## dissociative (e,2e) reaction of gas-phase SiH$_2$F$_2$ leading to neutral SiHF$_2$ and the H⁺ ion
CCSD(T)//ωB97X-D3(BJ) results
remark: not checked against measurements
0 K thermochemical limit for the reaction: 17.72 eV

## gas-phase dissociative electron attachment e⁻ + Rh(Me-amd)(C2H4)2 → Rh(Me-amd)(C2H4)⁻ + C2H4, Me-amd: N,N'-dimethylacetamidinato
B2GP-PLYP-D3(BJ)//ωB97X-D3(BJ) results
remark: not checked against measurements
0 K thermochemical limit for the reaction: 1.08 eV

## gas-phase dissociative ionization e⁻ + BHEt → BH + C2H5⁺ + 2 e⁻
r2SCAN-D4//ωB97X-D3(BJ) results
remark: not checked against measurements
0 K thermochemical limit for the reaction: 12.01 eV

## gas-phase dissociative electron attachment e⁻ + SnCl2(NMe2) → SnCl2⁻ + NMe2
ωB97M-V//ωB97X-D3(BJ) results
remark: not checked against measurements
0 K thermochemical limit for the reaction: -0.57 eV

## gas-phase dissociative ionization e⁻ + Si(NH2)(OMe)3 → Si(NH2)(OMe)2⁺ + OCH3 + 2 e⁻
PBE0-D3(BJ)//ωB97X-D3(BJ) results
remark: not checked against measurements
0 K thermochemical limit for the reaction: 10.88 eV

## gas-phase dissociative ionization e⁻ + AlH2Et → AlHEt + H⁺ + 2 e⁻
ωB97M-V//ωB97X-D3(BJ) results
remark: not checked against measurements
0 K thermochemical limit for the reaction: 17.11 eV

## dissociative attachment process e + PtCl3 → Cl + PtCl2⁻ in the gas phase
r2SCAN-D4//ωB97X-D3(BJ) results
remark: not checked against measurements
0 K thermochemical limit for the reaction: -1.23 eV

## e + BOBr → O + BBr+ + 2e (dissociative ionization, gas phase)
PBE0-D3(BJ)//ωB97X-D3(BJ) results
remark: not checked against measurements
0 K thermochemical limit for the reaction: 17.79 eV

## reaction CF$_2$ClCF$_2$Cl(g) + e⁻ → CF$_2$Cl⁺(g) + CF$_2$Cl(g) + 2e⁻, parent molecule: 1,2-dichlorotetrafluoroethane
PBE0-D3(BJ)//ωB97X-D3(BJ) results
0 K thermochemical limit for the reaction: 12.06 eV

## gas-phase dissociative ionization e⁻ + Ti(vinyl)4 → Ti(vinyl)3⁺ + C2H3 + 2 e⁻
PBE0-D3(BJ)//ωB97X-D3(BJ) results
remark: not checked against measurements
0 K thermochemical limit for the reaction: 8.70 eV

## the gas-phase dissociative ionization e⁻ + AlMe2I → AlMeI + CH3⁺ + 2 e⁻
ωB97M-V//ωB97X-D3(BJ) results
remark: not checked against measurements
0 K thermochemical limit for the reaction: 13.31 eV

## the gas-phase dissociative ionization e⁻ + HNEt2 → NHEt⁺ (rearranged) + C2H5 + 2 e⁻, parent molecule: diethylamine
ωB97M-V//ωB97X-D3(BJ) results
0 K thermochemical limit for the reaction: 8.72 eV

## e + HfF$_2$Cl$_2$ → Cl + HfF$_2$Cl+ + 2e (dissociative ionization, gas phase)
B2GP-PLYP-D3(BJ)//ωB97X-D3(BJ) results
remark: not checked against measurements
0 K thermochemical limit for the reaction: 13.24 eV

## dissociative (e,2e) reaction of gas-phase SnHCl leading to neutral SnCl and the H⁺ ion
r2SCAN-D4//ωB97X-D3(BJ) results
remark: not checked against measurements
0 K thermochemical limit for the reaction: 16.06 eV

## dissociative (e,2e) reaction of gas-phase HfO(OH) leading to neutral Hf(OH) and the O⁺ ion
B2GP-PLYP-D3(BJ)//ωB97X-D3(BJ) results
remark: not checked against measurements
0 K thermochemical limit for the reaction: 21.14 eV

## the gas-phase dissociative electron attachment e⁻ + C2F5CH2OH → CF3CF2CH2⁻ (much stretched) + OH, parent molecule: 2,2,3,3,3-pentafluoro-1-propanol
ωB97M-V//ωB97X-D3(BJ) results
remark: not checked against measurements
0 K thermochemical limit for the reaction: 2.25 eV